Calculated properties

LuAuS₂ in Pnma was studied in r²SCAN, where its formation energy from the elements equals -1.46 eV atom⁻¹.
Within r²SCAN, Na2BaP2 in I4/mmm is found to have a formation energy from the elements of -0.78 eV atom⁻¹.